We ran RPBE//rev-vdW-DF2 on the reaction Co(EtCp)2(g) + 5 (CH3)3CNH2(g) → Co(s) + 5 CH3C(CH2)NH2(g) + 19/2 C2H4(g) (remark: this method missed its lab check, putting depositions too far uphill) and found that its electronic reaction energy ΔEr is 8.08 eV, its reaction Gibbs energy at 200 °C with all gaseous species at partial pressures of 1 bar is 0.24 eV, its reaction Gibbs energy at 300 °C with all gaseous species at partial pressures of 1 bar is -1.22 eV and its reaction Gibbs energy at 400 °C with all gaseous species at partial pressures of 1 bar is -2.66 eV.
We ran optB88-vdW//rev-vdW-DF2 on the reaction Ti(CH3)2Cp2(g) + 2 SiHCl3(g) + 18 H2(g) → TiSi2(s) + 12 CH4(g) + 6 HCl(g) (remark: this method missed its lab check, putting depositions too far uphill) and found that its electronic reaction energy ΔEr is -7.98 eV, its reaction Gibbs energy at 200 °C with all gaseous species at partial pressures of 1 bar is -4.67 eV, its reaction Gibbs energy at 300 °C with all gaseous species at partial pressures of 1 bar is -4.48 eV and its reaction Gibbs energy at 400 °C with all gaseous species at partial pressures of 1 bar is -4.22 eV.
When the reaction Ni(iPr-dad)2(g) + 2 H2(g) → Ni(s) + 4 C2H4(g) + 4 HCN(g) + 4 CH4(g) (iPr-dad: 1,4-diisopropyl-1,4-diazabutadiene) is calculated with r2SCAN+rVV10//rev-vdW-DF2 (remark: this method missed its lab check, putting depositions too far uphill), the electronic reaction energy ΔEr is 6.93 eV, the reaction Gibbs energy at 200 °C with all gaseous species at partial pressures of 1 bar is -0.92 eV, the reaction Gibbs energy at 300 °C with all gaseous species at partial pressures of 1 bar is -2.42 eV and the reaction Gibbs energy at 400 °C with all gaseous species at partial pressures of 1 bar is -3.90 eV.
When the reaction Mo(CH2CHCH2)Cp(CO)2(g) + 14/3 O3(g) → Mo(s) + 6 CO2(g) + 4 CO(g) + 5 H2(g) is calculated with r2SCAN+rVV10//rev-vdW-DF2 (remark: this method missed its lab check, putting depositions too far uphill), the electronic reaction energy ΔEr is -31.07 eV, the reaction Gibbs energy at 200 °C with all gaseous species at partial pressures of 1 bar is -37.93 eV, the reaction Gibbs energy at 300 °C with all gaseous species at partial pressures of 1 bar is -39.17 eV and the reaction Gibbs energy at 400 °C with all gaseous species at partial pressures of 1 bar is -40.42 eV.
We ran rev-vdW-DF2 on the gas-to-solid reaction forming one MoSi2(s) from MoI4(g) and 4 SiH3N(CH3)2(g), with 4 CH3NCH2(g), 2 SiI2(g) and 8 H2(g) as by-products (remark: this method missed its lab check, putting depositions too far uphill) and found that its electronic reaction energy ΔEr is 4.90 eV, its reaction Gibbs energy at 200 °C with all gaseous species at partial pressures of 1 bar is -1.46 eV, its reaction Gibbs energy at 300 °C with all gaseous species at partial pressures of 1 bar is -2.57 eV and its reaction Gibbs energy at 400 °C with all gaseous species at partial pressures of 1 bar is -3.70 eV.
We ran optB88-vdW//rev-vdW-DF2 on Pt(s) formation from PtF6(g) and 3 CH3CH2OH(g) with 3 CH3CHO(g) and 6 HF(g) as by-products (remark: this method missed its lab check, putting depositions too far uphill) and found that its electronic reaction energy ΔEr is -5.74 eV, its reaction Gibbs energy at 200 °C with all gaseous species at partial pressures of 1 bar is -9.60 eV, its reaction Gibbs energy at 300 °C with all gaseous species at partial pressures of 1 bar is -10.31 eV and its reaction Gibbs energy at 400 °C with all gaseous species at partial pressures of 1 bar is -11.03 eV.
When the reaction WOF4(g) + 3 HCOOH(g) → W(s) + 3 CO2(g) + H2O(g) + 4 HF(g) is calculated with optB88-vdW//rev-vdW-DF2 (remark: this method missed its lab check, putting depositions too far uphill), the electronic reaction energy ΔEr is 2.41 eV, the reaction Gibbs energy at 200 °C with all gaseous species at partial pressures of 1 bar is -0.15 eV, the reaction Gibbs energy at 300 °C with all gaseous species at partial pressures of 1 bar is -0.65 eV and the reaction Gibbs energy at 400 °C with all gaseous species at partial pressures of 1 bar is -1.16 eV.
When the reaction Sc(acac)3(g) + SiH3CH3(g) → ScSi(s) + 9/4 CH3C(O)CHCCH2(g) + 15/4 CO(g) + 19/4 H2(g) + CH4(g) (acac: acetylacetonate) is calculated with RPBE//rev-vdW-DF2 (remark: this method missed its lab check, putting depositions too far uphill), the electronic reaction energy ΔEr is 12.67 eV, the reaction Gibbs energy at 200 °C with all gaseous species at partial pressures of 1 bar is 4.55 eV, the reaction Gibbs energy at 300 °C with all gaseous species at partial pressures of 1 bar is 3.12 eV and the reaction Gibbs energy at 400 °C with all gaseous species at partial pressures of 1 bar is 1.68 eV.